Computed values

Within LDA, LiBaAs (space group P-6m2) is found to have a shear modulus (VRH average) of 26.06 GPa, an E_VRH of 64.46 GPa, a C11 of 83.21 GPa, a C12 of 24.73 GPa and a C13 of 16.40 GPa. ordered Hf1.5Ti0.5Rh (space group P4mm) was studied in PET-OMAD-S (machine-learned potential), where its shear modulus (VRH average) equals 56.53 GPa, its E_VRH equals 150.1 GPa, its C11 equals 212.6 GPa, its C12 equals 123.2 GPa, its C13 equals 114.5 GPa and its C33 equals 182.5 GPa. Within MACE-MPA-0 (machine-learned potential), Mg2Sn4Te2SSe3 (space group Cm) is found to have a shear modulus (VRH average) of 15.14 GPa, an E_VRH of 39.94 GPa, a Poisson's ratio (Hill) of 0.319, a longitudinal sound velocity vl (polycrystalline) of 3.264 km/s, a vt (polycrystal) of 1.681 km/s and a Debye temperature from elastic constants of 186.7 K. CdHg2S3 (space group I-4m2) was studied in PET-OMAD-S (machine-learned potential), where its shear modulus (VRH average) equals 15.06 GPa, its E_VRH equals 41.65 GPa, its C11 equals 85.11 GPa, its C12 equals 38.84 GPa, its C13 equals 54.13 GPa and its C33 equals 68.58 GPa. BeHgSn2As4 (space group I-4) was studied in PET-OMat-S+D3(BJ) (machine-learned potential), where its shear modulus (VRH average) equals 27.75 GPa, its E_VRH equals 72.20 GPa, its C11 equals 82.73 GPa, its C12 equals 50.70 GPa, its C13 equals 47.46 GPa and its C33 equals 87.69 GPa. Within PBEsol, cesium iodide (CsI) (space group P63/mmc) is found to have a shear modulus (VRH average) of 1.74 GPa, an E_VRH of 4.84 GPa, an energy relative to the CsCl-type phase of 52.33 meV/atom and a Poisson's ratio (Hill) of 0.393. Measurements on CsI (CsCl type, Pm-3m) find a shear modulus of 7.28 GPa (295 K, Hill average of measured single-crystal constants, ultrasonic pulse) and a Poisson's ratio of 0.255 (286 K, Hill average from single-crystal constants, ultrasonic pulse). Measurements on CsI (Pm-3m) find a Young's modulus of 18 GPa. MgLuNO (space group P4/mmm) was studied in MACE-MPA-0 (machine-learned potential), where its shear modulus (VRH average) equals 140.6 GPa, its E_VRH equals 335.3 GPa, its C11 equals 352.6 GPa, its C12 equals 49.42 GPa, its C13 equals 111.2 GPa and its C33 equals 404.0 GPa. In4N2PSb (space group P3m1) was studied in PET-OMat-S (machine-learned potential), where its shear modulus (VRH average) equals 19.85 GPa, its E_VRH equals 53.78 GPa, its C11 equals 85.45 GPa, its C12 equals 45.39 GPa, its C13 equals 47.63 GPa and its C33 equals 107.3 GPa. Within PET-OMat-S+D3(BJ) (machine-learned potential), ordered SrTe0.75S0.25 (space group Pm-3m) is found to have a shear modulus (VRH average) of 23.98 GPa, an E_VRH of 59.41 GPa, a maximum phonon frequency at Γ (simulation cell) of 150.9 cm⁻¹, a mixing energy relative to SrS and SrTe in the Fm-3m structure of 70.91 meV/atom, a Poisson's ratio (Hill) of 0.238 and a longitudinal sound velocity vl (polycrystalline) of 3.879 km/s. Within PET-MAD-S 1.6 (machine-learned potential), ZnSnPAs (space group I212121) is found to have a shear modulus (VRH average) of 35.75 GPa, an E_VRH of 89.95 GPa, a Poisson's ratio (Hill) of 0.258, a longitudinal sound velocity vl (polycrystalline) of 4.670 km/s, a vt (polycrystal) of 2.667 km/s and a Debye temperature from elastic constants of 306.1 K. Sr2Ge4Sb3As (space group Cm) was studied in PET-OMAD-S (machine-learned potential), where its shear modulus (VRH average) equals 27.74 GPa, its E_VRH equals 69.08 GPa, its Poisson's ratio (Hill) equals 0.245, its longitudinal sound velocity vl (polycrystalline) equals 3.799 km/s, its vt (polycrystal) equals 2.207 km/s and its Debye temperature from elastic constants equals 244.8 K. Within PET-OMat-S (machine-learned potential), Ta10VCr (space group C2/m) is found to have a shear modulus (VRH average) of 39.71 GPa, an E_VRH of 111.3 GPa, a Poisson's ratio (Hill) of 0.401, a longitudinal sound velocity vl (polycrystalline) of 3.978 km/s, a vt (polycrystal) of 1.615 km/s and a Debye temperature from elastic constants of 210.2 K. Within PET-MAD-S 1.6 (machine-learned potential), Y3Sc3AuSi2 (space group P-62m) is found to have a shear modulus (VRH average) of 34.93 GPa, an E_VRH of 91.25 GPa, a C11 of 113.0 GPa, a C12 of 54.49 GPa, a C13 of 65.57 GPa and a C33 of 109.4 GPa. CaAl2SiGeO8 (space group P3) was studied in SevenNet-l3i5 (machine-learned potential), where its shear modulus (VRH average) equals 40.05 GPa, its E_VRH equals 104.4 GPa, its maximum phonon frequency at Γ (simulation cell) equals 1098 cm⁻¹, its mixing energy relative to CaAl2Si2O8 and CaAl2Ge2O8 in the P-3 structure equals 4.719 meV/atom, its Poisson's ratio (Hill) equals 0.303 and its longitudinal sound velocity vl (polycrystalline) equals 6.862 km/s. Within PET-OMAD-S (machine-learned potential), BeHg2Zn2Se5 (space group I-4m2) is found to have a shear modulus (VRH average) of 23.76 GPa, an E_VRH of 62.94 GPa, a C11 of 94.84 GPa, a C12 of 30.74 GPa, a C13 of 50.62 GPa and a C33 of 84.40 GPa. LuTiSbO6 (space group P312) was studied in PBEsol, where its shear modulus (VRH average) equals 77.84 GPa, its E_VRH equals 201.4 GPa, its C11 equals 304.1 GPa, its C12 equals 141.8 GPa and its C13 equals 109.2 GPa. Within MACE-MPA-0 (machine-learned potential), Bi3AlO (space group Pm-3m) is found to have a shear modulus (VRH average) of 9.04 GPa, an E_VRH of 26.06 GPa, a C11 of 99.47 GPa, a C12 of 60.43 GPa, a C44 of 5.09 GPa and a Poisson's ratio (Hill) of 0.441. Within PET-OMat-S (machine-learned potential), ZrTiSi (space group Fmmm) is found to have a shear modulus (VRH average) of 87.32 GPa, an E_VRH of 212.8 GPa, a Poisson's ratio (Hill) of 0.218, a longitudinal sound velocity vl (polycrystalline) of 6.778 km/s, a vt (polycrystal) of 4.069 km/s and a Debye temperature from elastic constants of 515.7 K. Within PET-OMAD-S (machine-learned potential), ordered Sn2.5Ge0.5C2 (space group Cm) is found to have a shear modulus (VRH average) of 61.00 GPa, an E_VRH of 153.3 GPa, a Poisson's ratio (Hill) of 0.256, a Vickers hardness HV from an empirical formula of 9.211 GPa, a longitudinal sound velocity vl (polycrystalline) of 5.298 km/s and a vt (polycrystal) of 3.032 km/s. Al3Ga2PAs4 (space group Imm2) was studied in PET-OMat-S (machine-learned potential), where its shear modulus (VRH average) equals 40.70 GPa, its E_VRH equals 101.5 GPa, its Poisson's ratio (Hill) equals 0.247, its Vickers hardness HV from an empirical formula equals 6.146 GPa, its longitudinal sound velocity vl (polycrystalline) equals 5.527 km/s and its vt (polycrystal) equals 3.202 km/s. Within PBEsol, CaSnSe2 (space group P4/mmm) is found to have a shear modulus (VRH average) of 29.49 GPa, an E_VRH of 74.94 GPa, a C11 of 95.90 GPa, a C12 of 50.44 GPa, a C13 of 16.27 GPa and a C33 of 132.6 GPa. Ca2AuMg (space group P4/mmm) was studied in PET-OMAD-S (machine-learned potential), where its shear modulus (VRH average) equals 19.08 GPa, its E_VRH equals 48.99 GPa, its C11 equals 64.33 GPa, its C12 equals 15.17 GPa, its C13 equals 31.47 GPa and its C33 equals 55.74 GPa. CaRhSi (space group P4/nmm) was studied in MACE-MPA-0 (machine-learned potential), where its shear modulus (VRH average) equals 41.14 GPa, its E_VRH equals 104.7 GPa, its C11 equals 149.2 GPa, its C12 equals 56.05 GPa, its C13 equals 53.17 GPa and its C33 equals 88.66 GPa. Cd3ZnSTe3 (space group P3m1) was studied in PET-OMat-S+D3(BJ) (machine-learned potential), where its shear modulus (VRH average) equals 13.88 GPa, its E_VRH equals 37.75 GPa, its C11 equals 64.56 GPa, its C12 equals 37.74 GPa, its C13 equals 29.30 GPa and its C33 equals 81.92 GPa.